Calculated properties

- Ba2CuAsO in P2_1/m, No. 11: r2SCAN+rVV10 volume 24.2 Å³ per atom
- TaNb3B4 in Pm-3m: MS-PBEl volume 12.1 Å³ per atom
- Cd2Hg2SeTeS2 in Cm: SevenNet-0+D3(BJ) (machine-learned potential) volume 28.6 Å³ per atom
- In3Ga2P2Sb3 in R3m: PET-OMAD-S+D3(BJ) (machine-learned potential) volume 27.5 Å³ per atom